Simulation summary

crystal  system  theory  remark  adiabatic electron affinity [eV]  anion vertical detachment energy [eV]
gaseous Zr(vinyl)(NMe2)3  name: tris(dimethylamido)(vinyl)zirconium  r²SCAN-D4//ωB97X-D3(BJ)  not checked against measurements; the ion is at best metastable  0.06  0.52